Simulation summary

Zr2Al2BaO8 (P-3); r2SCAN meta-GGA; C13 53.07 GPa; C33 97.24 GPa; C44 19.66 GPa; ν (Hill average) 0.352; polycrystalline longitudinal elastic wave velocity vl 5.358 km/s; polycrystalline transverse sound velocity 2.557 km/s
RuNbGe (P-6m2); HSE06 hybrid DFT; C13 96.37 GPa; C33 419.9 GPa; C44 72.07 GPa; ν (Hill average) 0.317; polycrystalline longitudinal elastic wave velocity vl 6.133 km/s; polycrystalline transverse sound velocity 3.177 km/s